First-principles data

the gas-phase ion-pair formation e⁻ + TaF → Ta⁺ + F⁻ + e⁻ by B2GP-PLYP-D3(BJ)//ωB97X-D3(BJ) (remark: not checked against measurements; spin-contaminated; an atom's spin-orbit lowering may be too small) → minimum energy thermochemically required for the reaction at 0 K 10.14 eV
reaction P(CF<sub>3</sub>)<sub>2</sub>(g) + e⁻ → P(CF<sub>3</sub>)(g) + CF<sub>3</sub>⁺(g) + 2e⁻ by r2SCAN-D4//ωB97X-D3(BJ) (remark: not checked against measurements) → minimum energy thermochemically required for the reaction at 0 K 11.76 eV
NH<sub>2</sub>⁻ + Hf(NH<sub>2</sub>)<sub>2</sub> fragmentation channel in DEA to gaseous Hf(NH<sub>2</sub>)<sub>3</sub> by B2GP-PLYP-D3(BJ)//ωB97X-D3(BJ) (remark: not checked against measurements; the spin-orbit correction may lower a closed shell slightly too much) → minimum energy thermochemically required for the reaction at 0 K 3.66 eV
the gas-phase dissociative electron attachment e⁻ + BH2(SiMe3) → BH2 + SiMe3⁻ by r2SCAN-D4//ωB97X-D3(BJ) (remark: not checked against measurements) → minimum energy thermochemically required for the reaction at 0 K 2.75 eV
gas-phase dissociative electron attachment e⁻ + ZrCpBr3 → ZrBr3⁻ + Cp by B2GP-PLYP-D3(BJ)//ωB97X-D3(BJ) (remark: not checked against measurements; a ground state's spin is unsure) → minimum energy thermochemically required for the reaction at 0 K 3.08 eV
the gas-phase dissociative electron attachment e⁻ + RhCp(SMe2) → RhCp⁻ + Me2S by r2SCAN-D4//ωB97X-D3(BJ) (remark: not checked against measurements; a ground state's spin is unsure) → minimum energy thermochemically required for the reaction at 0 K 0.77 eV
the gas-phase ion-pair formation e⁻ + AlH(NH3) → AlH⁻ + NH3⁺ + e⁻ by PBE0-D3(BJ)//ωB97X-D3(BJ) (remark: not checked against measurements) → minimum energy thermochemically required for the reaction at 0 K 10.27 eV
the gas-phase ion-pair formation e⁻ + CH2OH → HCHO⁺ + H⁻ + e⁻, parent molecule: hydroxymethyl radical by PBE0-D3(BJ)//ωB97X-D3(BJ) (remark: not checked against measurements) → minimum energy thermochemically required for the reaction at 0 K 11.44 eV